Calculated properties

compound  space group  system  method  remark  result
gas-phase dissociation AlH3(PMe3) → AlH3 + PMe3  -  -  CCSD(T)//ωB97X-D3(BJ)  not checked against measurements  bond dissociation energy (BDE) at 0 K 1.09 eV
alpha-quartz SiO2  P3221  N on O's site next to P on Si's site, charge -1, spin 1/2, about C1 symmetry  PBEsol on HSE06 geometries  this charge is never the stable one  N↑ − N↓ summed over all N atoms 0.05 electrons; N↑ − N↓ summed over all O atoms 0.47 electrons; N↑ − N↓ summed over all P atoms 0.45 electrons; N↑ − N↓ summed over all Si atoms 0.03 electrons
O vacancy with added 2 F near the interface of orthorhombic Hf0.5Zr0.5O2(100) on amorphous SiO2  -  0.3 Å into the orthorhombic Hf0.5Zr0.5O2 from interface 1  HSE  one site in one model  net spin magnetic moment in charge state 0 0.00 μB
single Co atom adsorbed on Mo(100)  -  -  r²SCAN+rVV10  this method missed its lab check on barriers; functionals disagree on its spin; the slab's magnetism may be an artefact  hopping barrier along the easiest diffusion direction 0.938 eV; hopping diffusion barrier along the second easiest direction 1.052 eV; exchange-mechanism migration barrier of the adatom at the surface 1.211 eV
gas-phase reaction SiMe3Et → SiMe3 + Et  -  -  a collision-limit estimate on ωB97M(2)//PBE0-D3(BJ)  not checked against measurements  common logarithm of an upper bound on the high-pressure-limit rate constant in s⁻¹ at 200 °C -21.7; common logarithm of an upper bound on the high-pressure-limit rate constant in s⁻¹ at 300 °C -14.5; common logarithm of an upper bound on the high-pressure-limit rate constant in s⁻¹ at 400 °C -9.4
gaseous bis(acetylacetonato)zinc (Zn(acac)2)  -  C atom (bonded to O and 2 C; one of 4 alike), isolated molecule  r²SCAN+rVV10  -  d_C-O 1.27 Å; minimum bond distance r_min(C–C) 1.40 Å; maximum C–C bond length 1.50 Å
Al2O3/SiO2 on Si(001)  -  Si dangling bond (backed by two Si and one O) (charge 0; spin moment 1 μB; 0.5 Å into the Si from the Si/SiO2 interface at the channel's lower face; nearest its centre are Si at 0.0 Å, O at 1.7 Å and Si at 2.3 Å) in a stack  PBEsol on HSE06 geometries  atoms' shifts narrowly missed their lab check; one small model of the interface  O 1s ΔBE due to the defect (initial state, single atom, r = 3.5 Å from the defect centre) 0.00 eV; defect-induced Si 2p BE shift without final-state effects (one atom 3.6 Å from the defect center, lower signed value of the 2 site types there) -0.01 eV; defect-induced Si 2p BE shift without final-state effects (one atom 3.6 Å from the defect center, higher signed value of the 2 site types there) 0.05 eV; average initial-state Si 2p BE shift due to the defect for 3 atoms 3.8 Å from its center 0.00 eV; Si 2p ΔBE due to the defect (initial state, single atom, r = 3.9 Å from the defect centre) 0.00 eV; Si 2p ΔBE due to the defect (initial state, single atom, r = 4.0 Å from the defect centre) 0.00 eV
Sr-doped antipolar orthorhombic Pbca Hf0.5Zr0.5O2 with 3.12% Sr on the cation sites and 1.56% charge-compensating O vacancies on the O sites  -  stress-free, one quasi-random Zr16Hf15SrO63 cell  HSE06 on r²SCAN+rVV10 geometries  not checked against measurements  calculated band gap (counting any defect levels) 5.60 eV
4H-carborundum  P6_3mc  (C_i–C_i) defect complex, 4H polytype, charge 0, Cs symmetry, local vibrational mode: the 7th highest of 7, mostly of atoms other than the defect's C and C, in a phonon gap  r²SCAN  -  E_kin(atom)/E_kin(mode) for one C at 1.44 Å from the defect C 0.29; fraction of the mode's kinetic energy on a nearby C atom 0.14; fraction of the mode's kinetic energy on a Si atom 1.75 Å from the defect's C atom 0.11; fraction of the mode's kinetic energy on a Si atom 1.71 Å from the defect's C atom 0.06; E_kin(atom)/E_kin(mode) for one C at 1.42 Å from the defect C 0.06; fraction of the mode's kinetic energy on one of the two C atoms of the defect 0.04
CaHgSn  P6_3mc  r2SCAN structure  LAK  -  average Fermi velocity 5.01 ×10⁵ m/s
aluminium arsenide  -  Ti_Al, charge +1, no free-carrier scattering, 1e20 defects/cm³  r²SCAN + T-matrix and Boltzmann transport  this method missed its lab check on dopants that give free carriers; the defect's scattering is probably a little low  decrease in the lattice contribution to the thermal conductivity at 300 K 55 %; Δ(1/κ) at 300 K 12 m K/kW
monoclinic hafnium(IV) oxide  -  S_O, on the O site with 3 Hf neighbours at a mean 2.08 Å, net spin 0 μB at charge +6 and 1 μB at charge +5, in a metastable form at charge +6  HISS  it has rearranged away from the named sites; the same atoms are lower as another defect; one charge is never the lowest (negative U); an unsure charge correction; such values missed their lab check  reorganization energy in charge state +6, from the optimized geometry of charge state +5 2.64 eV; reorganization energy in charge state +5, from the optimized geometry of charge state +6 2.85 eV
a free-standing (112) film of 8 cation layers cut from tetragonal (P42/nmc) ZrO2  -  indexed on a 3.6 × 3.6 × 5.2 Å cell, with 1 × (O added as a peroxide) on each face per 37 Å² cell  one-shot HSE06 on r²SCAN+rVV10 orbitals and geometries  not checked against measurements  surface energy per unit area (mean of both faces, relative to the crystal and free O2 at 0 K) 1.44 J/m²; ΔE vs. bulk m-phase (P21/c) and free O2 at 0 K 511.9 meV per cation; parent bulk phase energy with the monoclinic (P21/c) bulk set to zero 96.6 meV per cation; chemisorption energy per O from O2 as a peroxo species on the bare film (negative when favoured) -0.383 eV; ΔIP vs. bare film (bulk VBM reference, mean of both surfaces) 1.20 eV
Cu(111) (clean) vs. a-SiO2 (4.1 OH nm⁻²)  -  initial uptake of TiBr4 with no inhibitor, precursor at 10 Pa  transition-state theory on r²SCAN+rVV10 (no better than guessing on published processes)  this method missed its lab check on sticking probabilities; first steps on ideal surfaces, not a film's selectivity; one patch of a glass that a learned potential made; the reference surface relaxed to a lower form; the slab has a lower form; this approach missed its lab check on selectivity; uptake on Cu(111) is rough; uptake on SiO2 is rough  log10 of the uptake rate ratio of Cu(111) to SiO2 at 250 °C 2.7
YAl3N4  Cm  Cr_Al, an ordered alloy, on the 2a site with 4 N neighbours at a mean 1.95 Å  DD-RSH-CAM  a charge may not be stable; this method missed its lab check  highest stable charge q 3 e
CH3C(O)OOH + SiF3(CH3) reaction yielding CH3COOH + SiF3(OCH3) in water  -  undissociated molecules at 1 mol/L in pure water, no explicit solvent  r²SCAN-D4/SMD//B3LYP-D4  checked against only a few measurements  ΔG of reaction (25 °C) -297.5 kJ/mol